1. Si replacing Al at the Σ7 (321) symmetric tilt boundary about [-111] in CsCl-type NiAl, one solute atom per 0.92 nm²: RPBE (remark: not checked against measurements) minimum segregation energy over all sites, relative to a substitutional site in bulk NiAl (negative if bound) -0.48 eV
2. Ni substituting for Al at the coincidence interface of NiAl(110) with two sheets of graphene, substituting on the most compressed Al site, one antisite atom per 1.04 nm², matched at 9:20 surface cells, rotated by 30°, graphene strained by 0.8% and -1.2%: r²SCAN+rVV10 (remark: not checked against measurements; an idealized interface, with no sites tried inside the graphene) energy change on moving the solute from a substitutional site in bulk NiAl to the segregation site 0.06 eV
3. Ti substitution for Ni at the coincidence-lattice interface between NiAl(110) and O-terminated α-quartz SiO2(0001), substituting for Ni 0.8 Å from the interface plane, one solute atom per 1.74 nm², matched at 15:8 surface cells, rotated by 30°, SiO2 strained by 2.9% and 0.8%: r2SCAN meta-GGA (remark: not checked against measurements; an idealized interface, with no sites tried inside the SiO2; the partner has distorted) energy change on moving the solute from a substitutional site in bulk NiAl to the segregation site -2.77 eV